Simulation summary

We ran a mean-field microkinetic model on optB88-vdW//rev-vdW-DF2 (worse than guessing on published processes) on thermal ALD of iridium on Ir(111) from (1,5-cyclooctadiene)(cyclopentadienyl)iridium and O3 (doses: 10 Pa for 2 s then 100 Pa for 10 s, with 5 s purges, cod: 1,5-cyclooctadiene) (remark: this model missed its lab check; the model has no sink for the precursor's carbon, so any that stays limits growth; saturation is unsure, as dense layers rebuild the surface; self-limited growth) and found that its net Ir growth per cycle at 300 °C is 0.43 atoms/nm².